Compound & Symmetry & Method & Remark & Highest zone-center phonon [cm⁻¹] \\
\hline
Li$_{5}$Ti$_{4}$Nb$_{5}$SiO$_{25}$ & P1 & DFT (r2SCAN) & without LO-TO splitting & 1026 \\